Computed values

Within r²SCAN, a near-interface interstitial H atom in the pseudomorphic Al$_{0.25}$Ga$_{0.75}$N-on-GaN(0001) stack (within GaN at 2.7 Å from interface 1, formed by its Ga face (0001) and Al$_{0.25}$Ga$_{0.75}$N, bonding changes from 1 N at charge +1 to 3 Ga at charge -1) (remark: one site in one model; its depth differs with its charge; the same calculation in HSE06 missed its lab check) is found to have a transition level above valence band of GaN (+1/-1) of 2.26 eV.

An O atom (of a hydroxyl; neighbours In at 2.15 Å (which has 6 O), In at 2.19 Å (6 O), In at 2.48 Å (6 O); H at 0.964 Å; 0.96 Å from the defect) at interstitial H (charge +1; as a hydroxyl; nearest metals In at 2.6 Å, Zn at 2.7 Å, In at 2.8 Å, Ga at 3.0 Å and In at 3.1 Å) in low-density amorphous structure of InGaZnO$_{4}$ at 5.53 grams per cubic centimetre was studied in HSE06 ΔSCF on r2SCAN geometries (remark: a learned potential made the glass; without the cell's charged background, about 0.2 eV higher per unit of positive charge), where its core-level O 1s binding-energy shift (relative to its element's mean in the defect-free film) equals 1.43 eV.

An O atom (bonded to 3 In at 2.04 to 2.10 Å) (the lower in coupling of 2 such) in a-InGaZnO (In:Ga:Zn = 10:1:1) (quenched sample no. 4, free of defects) was studied in HSE06 on r2SCAN geometries (remark: such values missed their lab check; a learned potential made the glass), where its quadrupole coupling C_Q of ¹⁷O equals 4.79 MHz.

Tricarbonyl(2,3-dimethylbutadiene)ruthenium adsorbed on OH- and NH-terminated β-Si$_{3}$N$_{4}$(0001) (6.0 OH/nm², 6.0 NH/nm²) (1.50 nm² supercell, gas pressure 10 Pa) was studied in transition-state theory on HSE06-D3(BJ)//r2SCAN+rVV10 (remark: not checked against measurements; the slab has a lower form), where its log10 of the equilibrium fractional coverage by the intact molecule, ignoring reactions (250 °C) equals -8.7.